Calculations on RbCsI2O6 (Pm) with HSE06 yield a formation energy per atom of -0.9 eV atom⁻¹. With HSE06, we obtain for CSc3Si (Pm-3m) a formation energy per atom of -0.8 eV atom⁻¹. With revTPSS, we obtain for CCl2In2 (P-3m1) a formation energy per atom of -0.2 eV atom⁻¹. Calculations on BaN4Sn2Sr (I-4) with RPA@r2SCAN yield a formation energy per atom of -0.4 eV atom⁻¹. Calculations on AgAuSn (P4/nmm) with r2SCAN yield a formation energy per atom of -0.1 eV atom⁻¹. Calculations on Hf2CN (I41/amd) with TM yield a formation energy per atom of -1.6 eV atom⁻¹. Calculations on BaSrTe2 (R3m) with PET-MAD-S 1.6 (machine-learned potential) yield a formation energy per atom of -2.1 eV atom⁻¹. Calculations on LaMnO6Sb (P312) with HSE06 yield a formation energy per atom of -2.2 eV atom⁻¹. With MACE-MPA-0 (machine-learned potential), we obtain for AuBrCl3K2 (Amm2) a formation energy per atom of -1.3 eV atom⁻¹. With PBEsol, we obtain for AlC2Hf4Zn (P-6m2) a formation energy per atom of -0.6 eV atom⁻¹. With PET-MAD-S 1.6+D3(BJ) (machine-learned potential), we obtain for CdHgTe4Zn2 (R3m) a formation energy per atom of -0.4 eV atom⁻¹. With vdW-DF3-opt2, we obtain for Be2CdS2Se (Imm2) a formation energy per atom of -0.9 eV atom⁻¹.